Simulation summary

TiPbSe3 [No. 160], Nb substituting for Ti, doped with 14.3% niobium
functional: rev-vdW-DF2
lattice constant a: 3.733 Å
lattice constant c: 30.98 Å
mean distance from the doped site to its 6 nearest neighbours: 2.638 Å
change in volume per atom: 0.108 %

Ti2HfN3 [No. 164], neutral Ti vacancy, periodic cell with 24 atoms
functional: PBE
density of states within about 0.4 eV of the Fermi level: 0.344 states/eV per atom